Calculated properties

Q: What does mBEEF give for CsRbSi2H4 (space group P1)?
A: The mixing enthalpy with respect to C2 RbSiH$_{2}$ and C2 CsSiH$_{2}$ is 2.740 meV per atom.